- trigonal SnWS2TeSe (P3m1), neutral Te_Se, 24-atom cell, from the pure elements: DFT (r2SCAN) (remark: doubtful: it includes the strain energy of another functional's geometry) defect formation enthalpy ΔH_f 1.18 eV
- wurtzite InN (P63mc), neutral In vacancy, 36-atom cell, In-rich: DFT (PBEsol) defect formation enthalpy ΔH_f 6.56 eV
- zinc-blende SiC, neutral H_i, 54-atom cell, Si-rich: BLYP+D3(BJ) (remark: doubtful: it includes the strain energy of another functional's geometry) defect formation enthalpy ΔH_f 2.97 eV
- rhombohedral ordered Hg0.5Zn0.5Se (R3m), neutral V_Zn, 28-atom cell, from the pure elements: PET-OMat-S (machine-learned potential) defect formation enthalpy ΔH_f 2.59 eV
- orthorhombic TiGeO4 (Cmmm), neutral V_Ge, 24-atom cell, from the pure elements: SevenNet-l3i5 (machine-learned potential) defect formation enthalpy ΔH_f 10.25 eV
- MgZnO2 (Cm), neutral Zn vacancy (site 1 of 4), 32-atom cell, from the pure elements: r2SCAN+D3(BJ)-ATM (remark: doubtful: it includes the strain energy of another functional's geometry) defect formation enthalpy ΔH_f 6.43 eV
- trigonal In2AlN3 (P3m1), neutral V_In (site 2 of 2), 24-atom cell, from the pure elements: DFT (r2SCAN) defect formation enthalpy ΔH_f 5.72 eV
- monoclinic InGaAlSb3 (Cm), neutral Sb_i, 36-atom cell, from the pure elements: PET-OMat-S (machine-learned potential) defect formation enthalpy ΔH_f 2.54 eV
- orthorhombic ordered Mg0.5Cd0.5Se0.25Te0.75 (Pmmm), neutral V_Se, 32-atom cell, from the pure elements: DFT (PBEsol) defect formation enthalpy ΔH_f 2.23 eV
- rhombohedral B4C (R-3m), neutral V_C (2-fold site), 30-atom cell, C-rich: DFT (PBEsol) defect formation enthalpy ΔH_f 0.47 eV
- tetragonal ordered Mg0.5Cd0.5GeAs2 (I-4), neutral V_Cd, 32-atom cell, from the pure elements: TPSS (remark: doubtful: it includes the strain energy of another functional's geometry) defect formation enthalpy ΔH_f 2.18 eV
- monoclinic ordered LiInSe0.5S1.5 (C2), neutral V_Se, 48-atom cell, from the pure elements: r2SCAN+D3(BJ) defect formation enthalpy ΔH_f 2.36 eV
- orthorhombic LiCH3S3 (Pna21), neutral V_H (site 3 of 3), 64-atom cell, from the pure elements: PBE+D4 (remark: doubtful: it includes the strain energy of another functional's geometry) defect formation enthalpy ΔH_f 1.66 eV
- tetragonal Ti2TaAl5 (P4/mmm), neutral V_Ta, 32-atom cell, from the pure elements: DFT (PBEsol) defect formation enthalpy ΔH_f 1.65 eV
- SnSi3Ge4 (P-43m), neutral Ge vacancy, 32-atom cell, from the pure elements: DFT-LDA defect formation enthalpy ΔH_f 2.13 eV
- trigonal BiTe (P-3m1), neutral O_i, 36-atom cell, Te-rich: PBE+D3(BJ) (remark: doubtful) defect formation enthalpy ΔH_f -0.48 eV
- orthorhombic HfZrNbN3 (Imm2), neutral Nb_Hf, 30-atom cell, from the pure elements: r2SCAN+D3(BJ)-ATM (remark: doubtful: it includes the strain energy of another functional's geometry) defect formation enthalpy ΔH_f 1.43 eV
- WMoN2 (Pmm2), neutral W vacancy, 32-atom cell, from the pure elements: DFT-LDA defect formation enthalpy ΔH_f -1.61 eV
- trigonal TiSnS2Te2 (P3m1), neutral S_i, 24-atom cell, from the pure elements: DFT (PBEsol) (remark: doubtful: it includes the strain energy of another functional's geometry) defect formation enthalpy ΔH_f -0.15 eV
- orthorhombic Si6C5Ge (Pmm2), neutral V_C (site 3 of 3), 48-atom cell, from the pure elements: DFT (r2SCAN) defect formation enthalpy ΔH_f 4.07 eV
- rhombohedral YAlO3 (R3), neutral Al_Y (site 1 of 2), 40-atom cell, from the pure elements: PET-OMat-S (machine-learned potential) defect formation enthalpy ΔH_f 3.21 eV
- triclinic Ba2NaAgCu2O4 (P-1), neutral V_Ba, 30-atom cell, from the pure elements: SevenNet-0 (machine-learned potential) defect formation enthalpy ΔH_f 4.25 eV
- Ta4N5 (I4/m), neutral N interstitial, 36-atom cell, Ta-rich: PET-MAD-S 1.6 (machine-learned potential) defect formation enthalpy ΔH_f 4.77 eV
- GeSi9 (R3m), neutral Si vacancy (site 7 of 9), 40-atom cell, Ge-rich: DFT (PBEsol) (remark: doubtful) defect formation enthalpy ΔH_f 2.44 eV